formula  symmetry  case  functional  result
As5 Ga1 In7 Sb3  #6  Se_As defect (site 4 of 5), 1 of 10 replaced  HSE06  theoretical gap between filled and empty levels 0.000 eV
TaPt  P4/nmm  (110) surface, 11.8 Å film  HSE12s  density of states within about 0.2 eV of the Fermi level 0.501 states/eV per atom